Computed values

Task: estimate the rev-vdW-DF2//r2SCAN+rVV10 result for the reaction MoCl5 → MoCl4* + Cl* at a full inhibitor layer of isopropanol (bound by iPrOH + OH* → C3H7O* + H2O; 3.6 per nm²), less one molecule per cell, on a-Al2O3 with a surface OH coverage of 7.2 per nm² (1.11 nm² supercell) (remark: not checked against measurements; a product has no bond to the surface, and might desorb; a surface atom is drawn up, over an unknown barrier; one patch of a glass that a learned potential made; other bonds change too; the slab has a lower form).
Answer: reaction energy from the separated reactants to the adsorbed products -1.66 eV

Task: estimate the r2SCAN-D4//rev-vdW-DF2 result for the sublimation 1/2 Al2(C7H13N2)2(Me)4(s) → AlC9H19N2(g) (C7H13N2 has SMILES CC(C)[N-]C1=NCCC1) (molecular crystal, space group P21/c, 2 formula units per primitive cell) (remark: the same calculation in rev-vdW-DF2 missed its lab check on differences between like compounds).
Answer: static-lattice sublimation energy 122.6 kJ mol⁻¹ and enthalpy of sublimation at 298 K 115.5 kJ mol⁻¹

Q: What does binary-encounter-Bethe (BEB) theory on Hartree-Fock orbitals with an ωB97M-V threshold give for gaseous RhF2(OH) (name: difluoro(hydroxo)rhodium) (remark: not checked against measurements; Hartree-Fock's electronic state may differ from DFT's)?
A: The kiz (Maxwellian, Te = 2 eV) is 3.5e-17 m³/s, the kiz (Maxwellian, Te = 3 eV) is 4.6e-16 m³/s, the kiz (Maxwellian, Te = 5 eV) is 4.6e-15 m³/s and the kiz (Maxwellian, Te = 10 eV) is 3.4e-14 m³/s.

Task: estimate the CCSD(T)//ωB97X-D3(BJ) result for the gas-phase EI fragmentation pathway WSCl4 + e⁻ → WSCl3 + Cl⁺ + 2e⁻ (remark: not checked against measurements; some of this molecule's thresholds have a large triples correction).
Answer: reaction threshold energy from thermochemistry at 0 K 15.79 eV